At the DFT-PBE level, a tetragonal Co3Ag(100) slab in I4/mmm (film thickness 5.5 Å) shows an average distance from each atom to its closest neighbor of 2.543 angstrom, a vertical distance between the film's topmost and bottommost nuclei of 4.150 angstrom and a minimum nearest-neighbour distance of 2.497 angstrom. According to DFT-PBE, a monoclinic Na2CoRuO4(010) slab in C2/m (film thickness 6.1 Å) has an average distance from each atom to its closest neighbor of 2.028 angstrom, a vertical distance between the film's topmost and bottommost nuclei of 5.213 angstrom and a minimum nearest-neighbour distance of 1.921 angstrom. According to DFT-PBEsol, an orthorhombic ordered Ge0.5Si0.5O2(100) slab in Pmn21 (film thickness 5.6 Å) has an average distance from each atom to its closest neighbor of 1.725 angstrom, a vertical distance between the film's topmost and bottommost nuclei of 5.950 angstrom and a minimum nearest-neighbour distance of 1.680 angstrom. At the DFT-PBEsol level, a rhombohedral AuGaTe2(11-20) slab in R3m (film thickness 4.4 Å) shows an average distance from each atom to its closest neighbor of 2.605 angstrom, a vertical distance between the film's topmost and bottommost nuclei of 3.402 angstrom and a minimum nearest-neighbour distance of 2.600 angstrom. According to rev-vdW-DF2, a sheet of rhombohedral graphite (carbon) in R-3m (4-layer) has an average distance from each atom to its closest neighbor of 1.423 angstrom, a vertical height h between the lowest and highest atoms of 9.987 angstrom and a mean layer spacing of 3.329 angstrom. At the DFT-PBEsol level, the (001) surface of ZrTiO4 in I41/a (10.4 Å film) shows an average distance from each atom to its closest neighbor of 1.885 angstrom, a vertical distance between the film's topmost and bottommost nuclei of 9.644 angstrom and a minimum nearest-neighbour distance of 1.844 angstrom. At the DFT-PBE level, a rutile chromium dioxide(100) slab (film thickness 11.1 Å) shows an average distance from each atom to its closest neighbor of 1.857 angstrom, a vertical distance between the film's topmost and bottommost nuclei of 10.75 angstrom and a minimum nearest-neighbour distance of 1.772 angstrom. According to DFT-PBEsol, a (0001) slab of hexagonal lithium bismuthide (Li3Bi) in P63/mmc (film thickness 16.9 Å) has an average distance from each atom to its closest neighbor of 2.732 angstrom, a vertical distance between the film's topmost and bottommost nuclei of 15.15 angstrom and a minimum nearest-neighbour distance of 2.644 angstrom. At the DFT-PBEsol level, the (11-20) surface of Sr2NI in R-3m (5.9 Å film) shows an average distance from each atom to its closest neighbor of 2.667 angstrom, a vertical distance between the film's topmost and bottommost nuclei of 4.900 angstrom and a minimum nearest-neighbour distance of 2.320 angstrom. According to rVV10, a sheet of orthorhombic tin monoxide (SnO) in Pnma (2-layer) has an average distance from each atom to its closest neighbor of 2.163 angstrom, a vertical height h between the lowest and highest atoms of 8.650 angstrom and a mean layer spacing of 5.957 angstrom. At the DFT (LDA) level, the (110) surface of RuCuAl2 in P4/mmm (4.3 Å film) shows an average distance from each atom to its closest neighbor of 2.529 angstrom, a vertical distance between the film's topmost and bottommost nuclei of 2.238 angstrom and a minimum nearest-neighbour distance of 2.513 angstrom. At the DFT-PBE level, a (010) film of CaZrSi2 (thickness ≈ 8 Å, indices referred to the ordered cell, Mg substituted for the outermost Ca) shows an average distance from each atom to its closest neighbor of 2.613 angstrom, a vertical height h between the lowest and highest atoms of 6.486 angstrom and a substituent–host NN distance in the slab of 2.838 angstrom. At the DFT-PBE level, a tetragonal tungsten trioxide(100) slab in P4/ncc (film thickness 5.3 Å) shows an average distance from each atom to its closest neighbor of 1.778 angstrom, a vertical distance between the film's topmost and bottommost nuclei of 4.931 angstrom and a minimum nearest-neighbour distance of 1.721 angstrom. At the DFT-PBEsol level, the (001) surface of beta-SbO2 in C2/c (9.1 Å film) shows an average distance from each atom to its closest neighbor of 1.977 angstrom, a vertical distance between the film's topmost and bottommost nuclei of 8.906 angstrom and a minimum nearest-neighbour distance of 1.934 angstrom. According to DFT-PBEsol, a hexagonal close-packed nickel(0001) slab (film thickness 4.0 Å) has an average distance from each atom to its closest neighbor of 2.407 angstrom, a vertical distance between the film's topmost and bottommost nuclei of 1.949 angstrom and a minimum nearest-neighbour distance of 2.407 angstrom. At the DFT-PBE level, a rhombohedral TiTaSi2(11-20) slab in R-3m (film thickness 5.4 Å) shows an average distance from each atom to its closest neighbor of 2.504 angstrom, a vertical distance between the film's topmost and bottommost nuclei of 3.989 angstrom and a minimum nearest-neighbour distance of 2.406 angstrom.